DFT results

r²SCAN+rVV10 gives the band of the O-H stretch of hydrogen-bonded OH bonded to Si (one mode per cell) at the reacting site after the step O-H* + Hf(NEt2)4 → O-Hf(NEt2)3* + HNEt2 on OH-terminated α-cristobalite SiO2(101) with 4.9 single Si-OH groups per nm² (in-plane cell area of 1.6 nm²) (remark: the product may have lower forms) a mean length of the stretching bonds of 1.021 Å, a Cartesian force constant between the bond's two atoms (along the bond) of 25.8 eV/Å² and a hydrogen-bond length from H to N of 1.70 Å.
rev-vdW-DF2 gives the band of the N-H stretch of hydrogen-bonded NH2 bonded to Hf and Si (one mode per cell) at the reacting site after the step N-HfCl2(NH2)* + NH3 → N-HfCl(NH2)2* + HCl (earlier: HfCl4 binds at N-H and loses Cl as HCl, then NH3 replaces the grafted group's Cl with NH2, releasing HCl) on β-Si3N4(0001) with surface densities of 6.0 nm⁻² for NH2 and 6.0 nm⁻² for NH (in-plane cell area of 1.5 nm²) (remark: the product may have lower forms) a mean length of the stretching bonds of 1.048 Å.
DFT (PBEsol) predicts that the band of the O-H stretch of hydrogen-bonded OH bonded to two Hf (2 modes per cell) at the reacting site before the step O-H* + MoF6 → O-MoF5* + HF on hydroxylated monoclinic HfO2(-111), with 2.3 terminal OH and 2.3 bridging OH per nm² (1.3 nm² cell) (remark: other bonds also changed, which the equation doesn't show) has a mean length of the stretching bonds of 1.029 Å.
r²SCAN+rVV10 predicts that the band of the Si-O stretch of O bonded to Mo and Si (mixed with the Mo-O stretch of O bonded to Mo and Si; one mode per cell) at the reacting site before the step O-H* + O-MoO2Cl* → (O)2MoO2* + HCl (earlier: MoO2Cl2 binds at O-H and loses Cl as HCl) on OH/H-terminated Si(100)-(2×1) (one of each per dimer, all OH on the same side of the dimer row) (in-plane cell area of 1.2 nm²) has a mean length of the stretching bonds of 1.696 Å, a Cartesian force constant between the bond's two atoms (along the bond) of 15.5 eV/Å² and a share of the named motion in the band of 50 %.
DFT (PBEsol) gives the band of the antisymmetric Si-C stretch of CH3 bonded to Ru and Si (one mode per cell) at the reacting site after the step SiHMe3 → SiMe3* + H* on adsorbate-free Ru(0001) (in-plane cell area of 1.0 nm²) (remark: the product may have lower forms) a mean length of the stretching bonds of 1.930 Å.
DFT (PBEsol) gives the band of the symmetric C-H stretch of CH3 bonded to C (2 modes per cell) at the reacting site before the step O-SiH2(NEt2)* + H2O → O-SiH2(OH)* + HNEt2 (earlier: SiH2(NEt2)2 binds at O-H and loses NEt2 as HNEt2) on a-InGaZnO4 (6.9 OH/nm²) (in-plane cell area of 1.2 nm²) (remark: one small patch, and a learned potential made the glass) a mean length of the stretching bonds of 1.103 Å.
r²SCAN+rVV10 predicts that the band of the symmetric C-H stretch of CH3 bonded to Si (3 modes per cell) at the reacting site after the step SiMe3(NMe2) → SiMe3* + NMe2* on W(110)-(2×1)-O with O in threefold hollows at half-monolayer coverage (in-plane cell area of 1.1 nm²) (remark: the product may have lower forms) has a mean length of the stretching bonds of 1.095 Å and a Cartesian force constant between the bond's two atoms (along the bond) of 30.0 eV/Å².
DFT (PBEsol) gives the band of the W-Cl stretch of Cl bonded to W (one mode per cell) at the reacting site after the step WCl5 → WCl4* + Cl* on adsorbate-free Ir(111) (in-plane cell area of 1.0 nm²) (remark: the product may have lower forms) a mean length of the stretching bonds of 2.282 Å.